First-principles data

OFR2 gives Mg3BN3 (P4/mmm, no. 123) a CBM effective mass of 0.25 m₀.